At the ωB97M-V//ωB97X-D3(BJ) level, cleavage of the HfFCl–F bond in gas-phase HfF2Cl (remark: not checked against measurements) shows a bond dissociation energy at 0 K of 6.68 eV. According to rev-vdW-DF2, TaCp adsorbed on Si-terminated TaSi2(10-12) has a shortest bond from adsorbate Ta to surface Si of 2.56 Å, a shortest bond from adsorbate Ta to surface Ta of 3.17 Å, a longest Ta-C bond length within the adsorbate of 2.43 Å and a longest C-C bond length within the adsorbate of 1.43 Å. At the ωB97X-D3(BJ) level, gaseous HfCl4(OMe2) (name: tetrachloro(dimethyl ether)hafnium) shows a Hirshfeld charge on the Hf atom of 0.59 e, a least positive Hirshfeld charge on one Cl atom of -0.21 e, a most positive Hirshfeld charge on one Cl atom of -0.19 e and a Hirshfeld charge on the dimethyl ether ligand of 0.21 e. At the hybrid DFT (HSE06) level, a vacancy of Zr in HfZrO4 (Pc) (polar orthorhombic phase, Hf and Zr in alternate (001) planes, charge -3, spin 1/2, about C1 symmetry, nucleus: Zr with 7 O at 2.01 to 2.28 Å, 2.13 Å from the atom with the most spin) (remark: this charge is never the stable one; the isotropic part is numerically unsure by about 3 MHz; the isotropic part lacks core polarization) shows a principal ⁹¹Zr hyperfine value (smallest in size) of 8.90 MHz, a principal ⁹¹Zr hyperfine value (middle in size) of 12.4 MHz and a principal ⁹¹Zr hyperfine value (largest in size) of 12.8 MHz.